DFT results

[DFT (r2SCAN)] CaP4O11 (Cmce): average net Bader charge per Ca atom = 1.71 e, average net Bader charge per P atom = 3.87 e, average net Bader charge per O atom = -1.56 e